HSE06 with spin-orbit coupling, on the junction's k-mesh run on Rb₃CuSe₂ in R3̄c, No. 167 finished: calculated junction material's electronic gap including spin–orbit effects = 2.75 eV
G₀W₀@r²SCAN, with spin-orbit coupling where it matters, averaged at 300 K, over all directions run on magnesium tantalate in P4₂/mnm, No. 136 finished: G0W0 avg. electron mass m* = 1.68 m0
Meep, on r²SCAN with the gap of HSE06 run on sodium chromate in Cmcm, No. 63 finished: WGP extinction ratio at 193 nm = 23.6 dB, wire-grid transmission for the passed polarisation at 193 nm = 35 %
r²SCAN+rVV10, without spin-orbit coupling, over all directions run on Rb₃TeSe₂ in P6̄2m, No. 189 finished: effective mass of electrons = 0.23 m0
r²SCAN run on antiperovskite Y₃TlC finished: average volume per atom = 23.7 A^3/atom
HSE run on MnCr₂Se₄ in C2/m, No. 12 finished: calculated bandgap energy = 1.25 eV
r²SCAN run on (111̄)-oriented YGa₃N₄ surface in Cm, No. 8 finished: surface formation energy = 1.23 J m⁻²
revTPSS run on Mn₃Al₄ in Immm, No. 71 finished: ρ_calc = 4.96 g/cm³, N(EF) = 0.34 per eV per atom
r²SCAN run on Fe13Pt3 in Pm-3m finished: modulus of rigidity = 75 GPa, elastic modulus (E) = 200 GPa
Boltzmann equation in PET-OMat, on a structure that the potential relaxed and DFT didn't run on RbErZnSe₃ in Cmcm, No. 63, temperature: 300 finished: proportion of lattice thermal conductivity due to interband phonon tunnelling at 300 K (Boltzmann transport, machine-learned interatomic potential) = 9.11 %, fraction of the scattering of heat-carrying phonons arising from four-phonon (4ph) processes at 300 K in a Boltzmann transport calculation with a machine learning interatomic potential (MLIP) = 16.9 %, phonon mean free path at 50% cumulative lattice thermal conductivity at 300 K (BTE, machine-learning potential) = 10.6 nm, phonon thermal conductivity along a at 300 K from the BTE with MLIP force constants = 1.66 W/mK, κL along b at 300 K (BTE, MLIP) = 0.33 W/mK, κL along c at 300 K (MLIP-BTE) = 0.97 W/mK
r²SCAN run on FeZn₇ in Fm3̄m, No. 225 finished: net magnetic moment μ = 0.31 Bohr magnetons per atom
r²SCAN with independent particles and HSE06's gap, at 589 nm run on magnesium aluminate spinel, gap: HSE06, wavelength: 589, thickness: 500 finished: refractive index at 589 nm (for photon energies below the direct gap) = 1.676, refractive-index anisotropy Δn at 589 nm (when below the direct energy gap) = 0.000
HSE run on MgZnTe₂ in P4̄m2, No. 115 finished: calculated bandgap energy = 2.55 eV
derived from AMSET without the carriers' screening of phonons (r²SCAN's bands fitted to HSE06's, with spin-orbit coupling), and from the phonons' Boltzmann equation (r²SCAN+rVV10) run on zinc selenide in P6₂22, No. 180 finished: peak n-type ZT at 600 K with the lattice thermal conductivity scaled from 300 K = 0.085
HSE run on Ca2ZnSe2S in Cmc21 finished: net magnetic moment μ = 0.00 Bohr magnetons per atom
HSEsol run on MgCd₂Te₃ in Cc, No. 9 (remark: without LO-TO splitting) finished: ω_max(Γ) = 258 cm^-1